Simulation summary

Calculations on InGa₃AlAs₅ (C2, monoclinic) (C2 order with 50% unlike pairs) with PBEsol yield a hole mass (harmonic mean over directions) of 0.077 m_e and an energy relative to the Imm2 order with 40% unlike pairs of -1.080 meV/atom. With r²SCAN+D3(BJ), we obtain for In3TeSeS (Cm) (at 4.5 GPa) a hole mass (harmonic mean over directions) of 0.301 m_e. Calculations on Al₃P₂As (P3m1, trigonal) (+0.8% biaxial strain in the (0001) plane) with SCAN yield a hole mass (harmonic mean over directions) of 0.327 m_e, an energy relative to the unstrained cell of 1.591 meV/atom and a mean in-plane stress, positive in tension of 1.518 GPa. Calculations on Sc₂Ge₂Te₅ (P3̄m1, trigonal) with GLLB-SC yield a hole mass (harmonic mean over directions) of 0.544 m_e. With PBE, we obtain for HfZrO4 (Pc) (+1.5% biaxial strain in the (100) plane, other dimensions held) a hole mass (harmonic mean over directions) of 2.041 m_e, an energy relative to the unstrained cell of 5.974 meV/atom and a mean in-plane stress, positive in tension of 5.576 GPa. With r2SCAN, we obtain for LaHfNO₂ (Pmma, orthorhombic) (at 3 GPa) a hole mass (harmonic mean over directions) of 0.635 m_e. Calculations on GeTiO₃ (R3̄, rhombohedral) (-2% biaxial strain in the (0001) plane) with rev-vdW-DF2 yield a hole mass (harmonic mean over directions) of 0.587 m_e, an energy relative to the unstrained cell of 9.324 meV/atom and a mean in-plane stress, positive in tension of -5.145 GPa. Calculations on WMoSSe₃ (Cm, monoclinic) with GFN1-xTB (tight binding) yield a hole mass (harmonic mean over directions) of 1.407 m_e. Calculations on LiBS₂ (P3m1, trigonal) (+1% uniaxial strain along [0001]) with r2SCAN yield a hole mass (harmonic mean over directions) of 0.900 m_e. With r2SCAN, we obtain for CaPbTi2O6 (Pmm2) (remark: doubtful) a hole mass (harmonic mean over directions) of 1.396 m_e. Calculations on ordered W₀.₅Mo₀.₅O₃ (Cmm2, orthorhombic) (+2% uniaxial strain along [100]) with vdW-DF-C09 (remark: doubtful) yield a hole mass (harmonic mean over directions) of 1.799 m_e. With r²SCAN+D3(BJ), we obtain for GaB2N3 (R32) (remark: doubtful) a hole mass (harmonic mean over directions) of 0.849 m_e. Experimentally, SiC (6H, P63mc) has a hole mass of 1 m_e (p-type, Hall measurements). With PBEsol, we obtain for 24R-SiC (-1.5% biaxial strain in the (0001) plane) a hole mass (harmonic mean over directions) of 0.721 m_e, an energy relative to the unstrained cell of 9.025 meV/atom and a mean in-plane stress, positive in tension of -9.497 GPa. Calculations on ordered Cd₀.₇₅Zn₀.₂₅Se (P2₁, monoclinic) (+0.5% uniaxial strain along [001]) with PBE yield a hole mass (harmonic mean over directions) of 0.219 m_e, an energy relative to the unstrained cell of 0.092 meV/atom and a uniaxial stress, positive in tension of 0.208 GPa. Calculations on SnTiO₃ (Amm2, orthorhombic) with PBEsol yield a hole mass (harmonic mean over directions) of 0.435 m_e. With PBE, we obtain for Li₅AgO₂S (P4/mmm, tetragonal) (+1.5% uniaxial strain along [100], other dimensions held) a hole mass (harmonic mean over directions) of 1.143 m_e. With LDA, we obtain for ordered In₁.₅Al₀.₅O₃ (R3, rhombohedral) (remark: doubtful) a hole mass (harmonic mean over directions) of 2.381 m_e. Calculations on ordered Hf₀.₅Ti₀.₅O₂ (P2₁2₁2, orthorhombic) with LAK yield a hole mass (harmonic mean over directions) of 1.702 m_e. Calculations on CaSO₄ (F4̄3m, cubic) (+1% uniaxial strain along [111]) with r2SCAN (remark: doubtful) yield a hole mass (harmonic mean over directions) of 4.061 m_e. Calculations on InAlO₃ (C2/m, monoclinic) with PBEsol (remark: doubtful) yield a hole mass (harmonic mean over directions) of 0.864 m_e. Calculations on InGa2BN4 (P3m1) with PBE yield a hole mass (harmonic mean over directions) of 0.462 m_e. With PBE+D4+U, we obtain for Cu2In2S3Se (C2) a hole mass (harmonic mean over directions) of 0.236 m_e. Calculations on Cd₂HgZnS₄ (P3m1, trigonal) with PBE yield a hole mass (harmonic mean over directions) of 0.263 m_e, a shear modulus (Hill average) of 18.50 GPa, a Young's modulus (Hill average) of 49.92 GPa, an elastic constant C11 of 77.72 GPa and an elastic constant C12 of 43.40 GPa. Calculations on SnSi4Ge5 (Cm) (+0.8% uniaxial strain along [001]) with PBE+rVV10L (remark: doubtful: the gap is so narrow that the bands may be inverted) yield a hole mass (harmonic mean over directions) of 0.114 m_e.